Within LAK, Ti_i⁰ in Ba2NbO6Ti (space group P4/mmm) (30-atom simulation cell, with respect to the elemental phases) (remark: doubtful: it includes the strain energy of another functional's geometry) is found to have a ΔE_f of 6.21 eV. The (100) face of Nb2PdSi2 (space group P4/mbm) (15.9 Å thick film) was studied in r²SCAN, where its calculated bandgap energy equals 0.00 eV. Ni_Zn in kesterite Cu2S4SnZn (1 out of 4) was studied in HSE, where its calculated largest energy gap near the Fermi level equals 0.722 eV, its calculated highest occupied to lowest unoccupied eigenvalue gap equals 0.000 eV, its total magnetic moment per cell equals 2 Bohr magnetons and its largest atomic spin magnetic moment equals 1.297 Bohr magnetons. Si substituting for As in La4SnAsS2 (space group P2/m) (1 in 4) was studied in N12, where its DOS within ~0.4 eV of E_F equals 0.494 states/eV per atom. Within r²SCAN+D3(BJ)-ATM, P substituting for O (site 2 of 4) in ScTaO4 (space group Pmn21) (1 in 16) is found to have a total magnetic moment per cell of 1 Bohr magnetons and a largest atomic spin magnetic moment of 0.499 Bohr magnetons. In_Ge (site 1 of 3) in Ge3Si10Sn3 (space group Cm) (1 out of 6) was studied in r²SCAN+rVV10 (remark: doubtful: it includes the strain energy of another functional's geometry), where its substitution energy E_sub equals 0.77 eV. Within MACE-MPA-0+D3(BJ) (machine-learned potential), the (001) face of Ba2In2O5 (space group C2/m) (17.8 Å thick film) is found to have a surface energy per unit area of 1.16 J m-2. Within GGA-PBEsol, the (010) face of AsCdCs2H (space group P21/m) (6.7 Å thick film) is found to have a surface energy per unit area of 0.31 J m-2. Within AM05, V_Ba⁰ in BaSb2SnZn (space group Cc) (simulation box of 30 atoms) (remark: doubtful) is found to have a DOS within ~0.4 eV of E_F of 0.223 states/eV per atom. Within DFT-LDA, the (100) face of Al3Si2Y2 (space group C2/m) (19.8 Å thick film) is found to have an E_vac − E_F of 3.86 eV. W_Mo (site 2 of 2) in Cu3Mo2O9 (space group P-1) (1 out of 4) was studied in r²SCAN, where its largest atomic spin magnetic moment equals 0.694 Bohr magnetons. Ta_Nb (4-fold site) in KNb3O8 (space group P21/m) (1 out of 12) was studied in GGA-PBEsol (remark: doubtful: the cell isn't fully relaxed), where its calculated largest energy gap near the Fermi level equals 2.622 eV and its calculated highest occupied to lowest unoccupied eigenvalue gap equals 2.622 eV. Measurements on undoped KNb3O8 (Cmcm) find an optical gap of 3.06 eV (solid-state synthesis, photocatalyst powder). The (100) face of AsPVW (space group Pmn21) (9.8 Å thick film) was studied in GGA-PBEsol, where its surface energy per unit area equals 2.17 J m-2. Within GGA-PBEsol, Cu_Si in gamma-Ni2O4Si (1 out of 4) is found to have an a-axis length of 8.041 Å, an average distance from the dopant site to its 4 nearest neighbors of 1.930 Å and a relative change in volume per atom of 0.799 %. The (001) face of AuHfIn (space group Cmcm) (6.8 Å thick film) was studied in rev-vdW-DF2 (remark: doubtful: it includes the strain energy of another functional's geometry), where its surface energy per unit area equals 1.43 J m-2. Within GGA-PBEsol, Ti2V4W3 (space group P-3m1) is found to have an elastic constant C33 of 278.2 GPa, an elastic constant C44 of 72.01 GPa, a ν_H of 0.365, a longitudinal sound velocity v_l (polycrystalline) of 5.257 km s⁻¹, a transverse sound velocity v_t of the polycrystalline aggregate of 2.422 km s⁻¹ and a θ_D from elastic constants of 333.5 K.